{"formula": "HfN3NbZr", "sg": "Imm2", "xc": "PET-OMat-S (machine-learned potential)", "remark": "without LO-TO splitting", "highest zone-center phonon frequency [cm⁻¹]": 532}
{"formula": "AgK5Se3", "sg": "P-62m", "xc": "PET-OMat-S (machine-learned potential)", "remark": "without LO-TO splitting", "highest zone-center phonon frequency [cm⁻¹]": 160}